Simulation summary

Compound; Functional; Hole barrier from Sb2TeSe2 into GaAs [eV]; Electron barrier from GaAs into Sb2TeSe2 [eV]
Sb2TeSe2(0001) on GaAs(111)A, coincidence cell 2; r2SCAN+rVV10 with HSE06 band edges; -0.785; -1.59